Calculated properties

Within DFT-r2SCAN, SrPtCuGe₂ (space group I4̄m2) is found to have an electron occupation of the 5d subshell per platinum atom of 9.1, a centroid of the occupied Pt 5d PDOS (EF = 0) of -3.65 eV, an electron occupation of the 3d subshell per copper atom of 9.7, a centroid of the occupied Cu 3d PDOS (EF = 0) of -3.21 eV, an electron occupation of the 4s subshell per germanium atom of 1.6 and a centroid of the occupied Ge 4s PDOS (EF = 0) of -8.87 eV.
Within DFT-r2SCAN, Sc₅PdGa₂ (space group I4/mcm) is found to have an electron occupation of the 3d subshell per scandium atom of 1.7, a centroid of the occupied Sc 3d PDOS (EF = 0) of -1.41 eV, an electron occupation of the 4d subshell per palladium atom of 9.3, a centroid of the occupied Pd 4d PDOS (EF = 0) of -3.38 eV, an electron occupation of the 4s subshell per gallium atom of 1.2 and a centroid of the occupied Ga 4s PDOS (EF = 0) of -6.51 eV.
Within DFT-r2SCAN, La₂CuGa₃ (space group P6̄m2) is found to have an electron occupation of the 5d subshell per lanthanum atom of 2.0, a centroid of the occupied La 5d PDOS (EF = 0) of -1.91 eV, an electron occupation of the 4f subshell per lanthanum atom of 0.1, a centroid of the occupied La 4f PDOS (EF = 0) of -1.39 eV, an electron occupation of the 3d subshell per copper atom of 9.7 and a centroid of the occupied Cu 3d PDOS (EF = 0) of -3.18 eV.
BaMn₂Ga₉ (space group P6/mmm) was studied in DFT-r2SCAN, where its electron occupation of the 4p subshell per gallium atom equals 2.1 and its centroid of the occupied Ga 4p PDOS (EF = 0) equals -3.48 eV.
Ru2OF5 (space group P3121) was studied in DFT-r2SCAN, where its electron occupation of the 4d subshell per ruthenium atom equals 5.9, its Ru 4d-band center vs. VBM (occupied states) equals -2.86 eV, its electron occupation of the 2p subshell per oxygen atom equals 4.5, its O 2p-band center vs. VBM (occupied states) equals -5.52 eV, its electron occupation of the 2p subshell per fluorine atom equals 5.5 and its F 2p-band center vs. VBM (occupied states) equals -5.61 eV.
Ti₆AlBi (space group Amm2) was studied in DFT-r2SCAN, where its electron occupation of the 3d subshell per titanium atom equals 3.0, its centroid of the occupied Ti 3d PDOS (EF = 0) equals -1.15 eV, its electron occupation of the 3p subshell per aluminum atom equals 2.8, its centroid of the occupied Al 3p PDOS (EF = 0) equals -2.17 eV, its electron occupation of the 6s subshell per bismuth atom equals 1.6 and its centroid of the occupied Bi 6s PDOS (EF = 0) equals -12.21 eV.
Within DFT-r2SCAN, HfMnRh₆ (space group P4/mmm) is found to have an electron occupation of the 5d subshell per hafnium atom of 2.9, a centroid of the occupied Hf 5d PDOS (EF = 0) of -3.02 eV, an electron occupation of the 3d subshell per manganese atom of 5.5, a centroid of the occupied Mn 3d PDOS (EF = 0) of -2.84 eV, an electron occupation of the 4d subshell per rhodium atom of 8.3 and a centroid of the occupied Rh 4d PDOS (EF = 0) of -2.71 eV.
Within DFT-r2SCAN, YbYAl₆(BO₃)₈ (space group R32) is found to have an electron occupation of the 3p subshell per aluminum atom of 0.7, an Al 3p-band center vs. VBM (occupied states) of -4.48 eV, an electron occupation of the 2p subshell per boron atom of 1.0, a B 2p-band center vs. VBM (occupied states) of -4.74 eV, an electron occupation of the 2p subshell per oxygen atom of 5.0 and an O 2p-band center vs. VBM (occupied states) of -2.98 eV.
BaRu₂Ga₃ (space group Cmcm) was studied in DFT-r2SCAN, where its electron occupation of the 4p subshell per gallium atom equals 2.2 and its centroid of the occupied Ga 4p PDOS (EF = 0) equals -2.99 eV.
KPbBiSe₃ (space group P2₁/m) was studied in r²SCAN+rVV10, where its electron occupation of the 3p subshell per potassium atom equals 6.0, its K 3p-band center vs. VBM (occupied states) equals -13.42 eV, its electron occupation of the 6s subshell per lead atom equals 1.9, its Pb 6s-band center vs. VBM (occupied states) equals -6.95 eV, its electron occupation of the 6p subshell per lead atom equals 1.6 and its electron occupation of the 6s subshell per bismuth atom equals 2.0.
Tl₂YNpO₆ (space group Fm3̄m) was studied in DFT-r2SCAN, where its electron occupation of the 6s subshell per thallium atom equals 1.8, its Tl 6s-band center vs. VBM (occupied states) equals -3.14 eV, its electron occupation of the 6p subshell per thallium atom equals 0.5, its Tl 6p-band center vs. VBM (occupied states) equals -3.27 eV, its electron occupation of the 4d subshell per yttrium atom equals 1.2 and its Y 4d-band center vs. VBM (occupied states) equals -3.64 eV.
Within r²SCAN+rVV10, BiAuTe2 (space group R-3m) is found to have an electron occupation of the 6s subshell per bismuth atom of 2.0, a Bi 6s-band center vs. VBM (occupied states) of -10.49 eV, an electron occupation of the 6p subshell per bismuth atom of 2.5, an electron occupation of the 5d subshell per gold atom of 9.8, an Au 5d-band center vs. VBM (occupied states) of -2.81 eV and an electron occupation of the 5s subshell per tellurium atom of 1.8.